a collision-limit estimate on ωB97M(2)//PBE0-D3(BJ) run on gas-phase reaction Al(NMe2)2(OH) → Al(NMe2)2 + OH (remark: not checked against measurements) finished: log10 of an upper bound on the high-pressure rate constant in s⁻¹ (200 °C) = -41.6, log10 of an upper bound on the high-pressure rate constant in s⁻¹ (300 °C) = -31.3, log10 of an upper bound on the high-pressure rate constant in s⁻¹ (400 °C) = -24.0
binary-encounter-Bethe (BEB) theory on Hartree-Fock orbitals with an ωB97M-V threshold run on gaseous BaI, name: barium monoiodide (remark: not checked against measurements; too low, as an outer core shell is left out) finished: peak total electron-impact ionization cross section = 13.1 Å², electron energy at the peak of the ionization cross section = 36 eV
r²SCAN+rVV10 run on A15 Mo3Si [Pm-3n] finished: change in relaxed volume from rev-vdW-DF2's = -1.0 %
r²SCAN on HSE06 geometries run on monoclinic HfO2, N_{O}–N_{O}, charge +3, spin 1/2, on the O site with 3 Hf at a mean 2.08 Å and the O site with 3 Hf at a mean 2.08 Å, about C1 symmetry, nucleus: Hf with 5 O at 2.00 to 2.11 Å and 2 N at 2.28 to 2.33 Å, 2.28 Å from the atom with the most spin finished: net spin on the atom (in its Voronoi cell) = 0.068 electrons
rev-vdW-DF2//r²SCAN+rVV10 run on initially bare Rh(100), after adsorbing 13.9 O per nm², removal of one surface atom as RhO2(g), 1.15 nm² cell (remark: not checked against measurements; a rebuilt layer, which a real surface needn't reach; an upper bound; r2SCAN+rVV10's magnetism here may be an artefact) finished: removal energy (at the easiest site found, with any ligands taken from the surface) = 4.39 eV
transition-state theory with Eckart tunneling on PBE0-D3(BJ)//ωB97X-D3(BJ) run on gas-phase protolysis Ir(acac)(CO)2 + CH3OH → Ir(CH3O)(CO)2 + Hacac, Hacac: acetylacetone (enol), acac: acetylacetonate (remark: the same calculation in ωB97M-V missed its lab check on rates; in ωB97M-V at 300 °C it's limited by the products' separation, so only an upper bound) finished: log10 of the rate constant in cm³ molecule⁻¹ s⁻¹ (100 °C, high-pressure limit) = -26.6, log10 of the rate constant in cm³ molecule⁻¹ s⁻¹ (200 °C, high-pressure limit) = -22.6, log10 of the rate constant in cm³ molecule⁻¹ s⁻¹ (300 °C, high-pressure limit) = -20.5, log10 of the rate constant in cm³ molecule⁻¹ s⁻¹ (400 °C, high-pressure limit) = -19.4
rev-vdW-DF2//r²SCAN+rVV10 run on clean C54-TiSi2(001) surface, reaction Hacac → C5H7O2* + H* (by C-H scission, with further changes of bonds; Hacac = acetylacetone (enol)), 1.57 nm² periodic slab model (remark: r2SCAN+rVV10 missed its lab check on barriers; the slab has a lower form) finished: activation barrier (from the adsorbed state) = 1.45 eV, transition-state energy (relative to the separated reactants) = -0.84 eV
PBEsol run on B at the [1-210](10-12) STGB in hcp Ru (tilt axis [1-210], boundary plane (10-12)), areal solute density 1/0.69 nm⁻² (remark: the same calculation in r2SCAN missed its lab check) finished: segregation energy from an interstitial site in bulk Ru (negative if bound) (most stable site) = -1.00 eV
HSE06 ΔSCF on r²SCAN geometries run on amorphous In-Ga-Zn-O (In:Ga:Zn = 2:3:1), O atom (of a hydroxyl; neighbours In at 2.14 Å (which has 5 O), In at 2.31 Å (6 O), In at 2.38 Å (6 O); H at 0.977 Å; 0.98 Å from the defect) at an O vacancy holding two H (charge +2; as one H on metal and a hydroxyl; the missing O was bonded to 2 In, 1 Ga and 1 Zn; nearest metals Ga at 1.8 Å, In at 2.2 Å, Zn at 2.5 Å, In at 2.5 Å and In at 3.6 Å) (remark: a learned potential made the glass; without the cell's charged background, about 0.2 eV higher per unit of positive charge) finished: core-level O 1s binding-energy shift (relative to its element's mean in the defect-free film) = 1.51 eV
HSE06-D3//r²SCAN+rVV10 run on Co(CO)3(NO)/Si(100)-(2×1)-H (one H bonded to each dimer atom), coverage 0.85 per nm², reacted: 1 of its O on 1 Si, its N on 1 Si, inserted into a surface bond, and in the surface 1 Si-Si bond opened (remark: not checked against measurements; other products may be lower) finished: reactive adsorption energy from the gas (negative if exothermic) = -0.90 eV
ωB97M-V without VV10//ωB97X-D3(BJ) run on gaseous BH, name: boron monohydride finished: dipole moment = 1.50 D
ωB97M-V//ωB97X-D3(BJ) run on reactant complex of the gas-phase reaction Ru(EtCp)(dmpd) + Si(OH)4 → Ru(OSi(OH)3)(EtCp) + Hdmpd, singlet; second reactant: a molecular model of a silanol, in a model with no Si-H; surface modeled: silica; Hdmpd: 2,4-dimethyl-1,3-pentadiene, dmpd: 2,4-dimethylpentadienyl (remark: not checked against measurements) finished: enthalpy at 298 K relative to the separated reactants = -39.2 kJ/mol
B2GP-PLYP-D3(BJ)//ωB97X-D3(BJ) run on Cl⁺ fragment ion production via e⁻ + WCl3Br2 → WCl2Br2 + Cl⁺ + 2e⁻ in the gas phase (remark: not checked against measurements) finished: thermochemical threshold energy at 0 K = 15.74 eV
LDA on r²SCAN+rVV10 geometries run on t-Hf0.5Zr0.5O2 (112) slab in vacuum (P42/nmc, 8 cation layers), indices based on a 3.6 × 3.6 × 5.2 Å unit cell, alternating Hf/Zr layers, 1 substitution(s) of 2 Cl for one O per 37 Å² on each side (remark: not checked against measurements; the film left that phase as it relaxed, and what it became depends on the search; rough, as the bare film leaves this phase) finished: energy change from the bare film (per O replaced by 2 Cl, taking up HCl and giving off H2O, negative if favorable) = -2.608 eV
binary-encounter-Bethe (BEB) theory on Hartree-Fock orbitals with an ωB97M-V threshold run on gaseous CH2CHO, name: vinoxy radical (remark: not checked against measurements) finished: electron-impact ionization rate coefficient (Maxwellian electrons, kT = 2 eV) = 7.9e-17 m³/s, electron-impact ionization rate coefficient (Maxwellian electrons, kT = 3 eV) = 7.3e-16 m³/s, electron-impact ionization rate coefficient (Maxwellian electrons, kT = 5 eV) = 5.4e-15 m³/s, electron-impact ionization rate coefficient (Maxwellian electrons, kT = 10 eV) = 3.2e-14 m³/s
r²SCAN+rVV10 run on tetragonal (P42/nmc) Hf0.5Zr0.5O2 with Al on 12.5% of the cation sites and Ta on 12.5% of the cation sites, stress-free, one quasi-random Hf12Zr12Al4Ta4O64 cell (remark: not checked against measurements; the tetragonal cell is distorted, and is tetragonal only on average) finished: calculated band gap (counting any defect levels) = 4.12 eV
r²SCAN run on amorphous In-Zn mixed oxide with a molar In-to-Zn ratio of 5:1, O atom (bonded to 3 In; 3.81 Å from the defect) at an O vacancy holding one H (charge +1; as H on metal; the missing O was bonded to 4 In; nearest metals In at 2.2 Å, In at 2.3 Å, In at 2.5 Å, In at 2.7 Å and Zn at 2.9 Å) (remark: such values missed their lab check; a learned potential made the glass) finished: quadrupole coupling C_Q of ¹⁷O = 5.43 MHz, field-gradient asymmetry η = 0.35
r²SCAN+rVV10 run on Nb_Li point defect in R3c LiNbO3, located at the 180° domain wall with wall plane (11-20), Y-wall, charge state +4, defect site (0.25, 0.25, 0.25) in rhombohedral coordinates of the non-polar reference structure, 82 Å² wall area per defect (remark: not checked against measurements; a deeper place may be missing; uncorrected for its images' field, which can attract the wall) finished: binding energy to the wall (positive if they attract) = 0.081 eV
r²SCAN + Boltzmann transport with a constant mean free path run on Ge3Y [Cmcm], r2SCAN-relaxed structure, c < a < b (remark: this method missed its lab check; the bands' parts of the mean Hall coefficient nearly cancel, so unequal scattering could change even its sign; so anisotropic that a polycrystal's value can lie far from the mean) finished: apparent carrier density from the size of the mean Hall coefficient at 295 K = 16.8 ×10²² cm⁻³, Hall mobility at 295 K per nm of mean free path = 0.229 cm²/(V s)
ωB97M-V//ωB97X-D3(BJ) run on gaseous Pt(CO)3, name: tricarbonylplatinum (remark: not checked against measurements) finished: vertical ionization energy = 9.28 eV, vertical electron affinity = 0.96 eV, adiabatic electron affinity = 1.12 eV, anion vertical detachment energy = 1.25 eV
LAK on r²SCAN geometries run on amorphous InGaZnO4 generated with a cooling rate of 3 K/ps, Ga atom (bonded to 4 O at 1.80 to 1.89 Å), quenched sample no. 4, free of defects (remark: such values missed their lab check; a learned potential made the glass) finished: quadrupole coupling C_Q of ⁷¹Ga = -19.0 MHz
PBEsol on r²SCAN geometries run on NiSi [Pnma], dissolved Au, Δμi ≤ 0 and vacancy E_f ≥ 0 as the only bounds on the rich limits, no limits from other compounds (remark: the same calculation in r2SCAN missed its lab check) finished: equilibrium activation energy of diffusion by Si vacancies, from its most stable site (Ni-rich) = 2.27 eV, equilibrium activation energy of diffusion by Si vacancies, from its most stable site (Si-rich) = 4.65 eV
PBEsol run on NTa2 [P-3m1], randomly placed Mo atoms on Ta sites, concentration 5% on the tantalum sublattice, 3.0 per 100 sites overall finished: density of states at the Fermi level = 0.40 states/(eV atom)
PBE0-D3(BJ)//ωB97X-D3(BJ) run on the gas-phase dissociative electron attachment e⁻ + SiF(NMe2)2 → Si(NMe2)2 + F⁻ (remark: not checked against measurements) finished: thermochemical threshold energy at 0 K = 1.45 eV
PBEsol run on TiRe [Pm-3m] (remark: not checked against measurements) finished: Fermi surface area summed over both spins = 49.5 Å⁻², mean Fermi velocity = 7.93 ×10⁵ m/s, density of states at the Fermi level = 0.651 states/(eV atom)
r²SCAN+rVV10 run on free-standing (100) slab of cubic (Fm-3m) ZrO2 with 4 cation layers, bare surfaces (remark: not checked against measurements; the film left that phase as it relaxed, and what it became depends on the search) finished: effective coordination number in cation layer 1 (counted from the surface, mean of both faces) = 4.6, effective coordination number in cation layer 2 (counted from the surface, mean of both faces) = 5.5
LC-ωPBE-D3(BJ)/SMD//B3LYP-D4 run on aqueous cleavage of the Si-O bond of Si(OSiH3)(OH)2-OSiH3 (a cluster model of SiO2) by water (helped by acetic acid), 3 extra explicit H2O, [etchant] = 1 M, associative pathway (remark: this method missed its lab check; in ωB97M-V/SMD it lies below a neighboring minimum, so is no barrier from that side) finished: Gibbs energy of the second transition state relative to the separated reactants (H transfer, 25 °C) = 74.8 kJ/mol, Gibbs energy of the third transition state relative to the separated reactants (H transfer, 25 °C) = 72.1 kJ/mol, Gibbs energy of the fourth transition state relative to the separated reactants (Si-O breaks, 25 °C) = 77.6 kJ/mol
PBE0-D3(BJ)//ωB97X-D3(BJ) run on the gas-phase dissociative ionization e⁻ + Mg(OH)2 → Mg(OH) + OH⁺ + 2 e⁻ (remark: not checked against measurements) finished: thermochemical threshold energy at 0 K = 17.37 eV
LAK + Landauer transport run on Sn substituting for Si at the Σ11 (113)[1-10] symmetric tilt grain boundary in fluorite CoSi2, 2.13 solute atoms/nm² (remark: the same calculation in r2SCAN missed its lab check on pure metals' clean boundaries; may not be converged) finished: specific resistance added to the clean boundary's = 0.040 fΩ m², specific resistance = 2.10 fΩ m², mean electron reflection probability = 62.6 %, Landauer conductance per area = 0.2976 ×10¹⁵ S/m²
ωB97M-V//ωB97X-D3(BJ) run on gas-phase dissociation FeCpCl(CO)2⁻ → FeCl(CO)2 + Cp⁻ (remark: not checked against measurements; a ground state's spin is unsure) finished: dissociation energy at 0 K = 2.18 eV
rev-vdW-DF2 run on one Zn atom on a free-standing trigonal-prismatic (1H) TaS2 monolayer lacking one S atom in the upper face and the S atom directly beneath it (remark: not checked against measurements) finished: barrier to pass through the sheet from where it lands = 1.44 eV
PBEsol ΔSCF on r²SCAN geometries run on β-N4Si3, C_{N}–C_{Si}, charge -1, on the N site with 3 Si at 1.73 to 1.74 Å, atom: C with 1 C at 1.37 Å and 2 Si at 1.81 Å, part of the defect (remark: such values missed their lab check) finished: core-level C 1s binding-energy shift (relative to C on Si's site at charge 0) = -7.01 eV